- NaEuTi<sub>2</sub>O<sub>6</sub> (Pmn2<sub>1</sub>): hybrid DFT (HSE06) calculated energy band gap 2.94 eV
- La<sub>3</sub>Mg<sub>2</sub>In (P4/mmm): DFT (r2SCAN) calculated energy band gap 0.00 eV
- K2MnCr2Se6 (C2/m): hybrid DFT (HSE06) calculated energy band gap 0.53 eV
- C<sub>14</sub>H<sub>14</sub>CoN<sub>2</sub>O<sub>8</sub> (P-1): hybrid DFT (HSE06) calculated energy band gap 2.54 eV
- Y<sub>2</sub>IrAuC (P4/mmm): hybrid DFT (HSE06) calculated energy band gap 0.00 eV
- RbThSe<sub>2</sub>F (P2<sub>1</sub>/m): r²SCAN+rVV10 calculated energy band gap 2.96 eV
- C<sub>8</sub>H<sub>12</sub>FN<sub>7</sub>O<sub>3</sub> (P-1): hybrid DFT (HSE06) calculated energy band gap 4.08 eV
- U<sub>2</sub>W<sub>2</sub>C<sub>3</sub> (C2/m): DFT (r2SCAN) calculated energy band gap 0.00 eV
- TlPuVO6 (C2): hybrid DFT (HSE06) calculated energy band gap 2.69 eV
- NaTl<sub>3</sub>(SeO<sub>3</sub>)<sub>2</sub> (P-3m1): hybrid DFT (HSE06) calculated energy band gap 4.00 eV
- Ba2FeV2O8(OH) (P21/m): hybrid DFT (HSE06) calculated energy band gap 3.93 eV
- calcium pyroniobate (Cmc2<sub>1</sub>): hybrid DFT (HSE06) calculated energy band gap 4.47 eV; vs measured: Ca2Nb2O7 (phase not stated): band gap = 4.3 eV (powder)